Computed values

cubic CaF2, Ca-site Y, net charge +1 e by r2SCAN → q_Bader(F) averaged over 8 atoms 2.3 Å from the defect center -0.84 e, q_Bader(Ca) averaged over 8 atoms 3.9 Å from the defect center 1.69 e
bare Rh(111) slab, F atom (bonded to S, and to Rh of the surface; one of 2 alike) of intact adsorbed SF4, adsorption density 1.01 nm⁻² by r2SCAN on r2SCAN+rVV10 geometries → F Bader charge (ground state) -0.61 e, final-state partial charge on F from Bader analysis, including the charge of the core hole -0.01 e, core-hole-induced increase in the adsorbate's Bader electron count (overestimates CT) 0.59
hydroxylated alpha-phase Al2O3 (0001) with 15.3 × 10¹⁴ bridging OH groups per cm², F atom (bonded to Hf) of intact adsorbed HfF4, adsorption density 0.73 nm⁻² by r2SCAN on r2SCAN+rVV10 geometries → F Bader charge (ground state) -0.69 e, final-state partial charge on F from Bader analysis, including the charge of the core hole 0.05 e, core-hole-induced increase in the adsorbate's Bader electron count (overestimates CT) 0.16
bare W(110) slab, F atom (bonded to Hf, and to W of the surface; one of 3 alike) of intact adsorbed HfF4, adsorption density 0.88 nm⁻² by r2SCAN on r2SCAN+rVV10 geometries → F Bader charge (ground state) -0.75 e, final-state partial charge on F from Bader analysis, including the charge of the core hole -0.05 e, core-hole-induced increase in the adsorbate's Bader electron count (overestimates CT) 0.53, range (max − min) of F 1s shifts over like atoms in the initial-state approximation 0.09 eV
Si(100)-(2×1), with one OH and one H on each dimer, and every OH on the same side of the row, F atom (bonded to B; one of 3 alike) of intact adsorbed BF3, coverage 0.85 per nm² by r2SCAN on r2SCAN+rVV10 geometries → F Bader charge (ground state) -0.86 e, final-state partial charge on F from Bader analysis, including the charge of the core hole -0.03 e, core-hole-induced increase in the adsorbate's Bader electron count (overestimates CT) 0.10, range (max − min) of F 1s shifts over like atoms in the initial-state approximation 0.32 eV
Mo(110) with half a monolayer of O adsorbed at three-fold hollows in a (2×1) pattern, F atom (in F3S; bonded to S; F-S 1.63 Å) of reacted SF6 (split into F3S (on O) and 3 × F (on Mo)), adsorption density 0.89 nm⁻² by r2SCAN on r2SCAN+rVV10 geometries (remark: other products may be lower) → F Bader charge (ground state) -0.65 e, final-state partial charge on F from Bader analysis, including the charge of the core hole 0.02 e, core-hole-induced increase in the adsorbate's Bader electron count (overestimates CT) 0.75
fluorinated bixbyite In2O3(111) at a coverage of 10.1 F atoms nm⁻², surface F atom (bonded to In; level with the surface's top heavy atom) by r2SCAN on r2SCAN+rVV10 geometries (remark: one of several forms of this termination) → F Bader charge (ground state) -0.72 e, final-state partial charge on F from Bader analysis, including the charge of the core hole 0.02 e
bare CoSi2(111), ending in a Si-Co-Si trilayer, F atom (in C4F5; bonded to C; one of 5 alike) of reacted hexafluorobutadiene (split into C4F5 (on Co and Si) and F (on Si)), coverage 0.91 per nm² by r2SCAN on r2SCAN+rVV10 geometries (remark: other products may be lower) → F Bader charge (ground state) -0.66 e, final-state partial charge on F from Bader analysis, including the charge of the core hole 0.03 e, core-hole-induced increase in the adsorbate's Bader electron count (overestimates CT) 0.55, range (max − min) of F 1s shifts over like atoms in the initial-state approximation 0.24 eV
bare monoclinic-phase HfO2 (-111) substrate, F atom (in F3Si; bonded to Si, and to Hf of the surface) of reacted SiF4 (split into F3Si (on Hf and O) and F (on Hf)), adsorption density 0.76 nm⁻² by r2SCAN on r2SCAN+rVV10 geometries (remark: other products may be lower) → F Bader charge (ground state) -0.84 e, final-state partial charge on F from Bader analysis, including the charge of the core hole -0.04 e, core-hole-induced increase in the adsorbate's Bader electron count (overestimates CT) 0.17
uncovered, distorted (100) face of TaN in its cubic phase, F atom (in CF2; bonded to C; one of 2 alike) of reacted CF4 (split into CF2 (on Ta) and 2 × F (on Ta)), adsorption density 0.65 nm⁻² by r2SCAN on r2SCAN+rVV10 geometries (remark: the thin slab distorts; the surface is metastable, as it has a lower form; other products may be lower) → F Bader charge (ground state) -0.67 e, final-state partial charge on F from Bader analysis, including the charge of the core hole 0.02 e, core-hole-induced increase in the adsorbate's Bader electron count (overestimates CT) 0.81
(2×2)-O_hcp/Ru(0001) at θ_O = 0.25, F atom (in C4F5; bonded to C; F-C 1.39 Å; one of 3 alike) of reacted hexafluorobutadiene (split into F (on Ru) and C4F5 (on O and Ru)), adsorption density 0.99 nm⁻² by r2SCAN on r2SCAN+rVV10 geometries (remark: other products may be lower) → F Bader charge (ground state) -0.65 e, final-state partial charge on F from Bader analysis, including the charge of the core hole 0.03 e, core-hole-induced increase in the adsorbate's Bader electron count (overestimates CT) 0.69, range (max − min) of F 1s shifts over like atoms in the initial-state approximation 0.59 eV
CoSi (No. 198), interstitial F (F_i) diffusion, F surrounded by 2 Si and 2 Co at the rate-determining saddle point for three-dimensional diffusion by r2SCAN → QTAIM atomic charge q(F) -1.01 e, volume of the F atom's Bader basin 7.8 Å³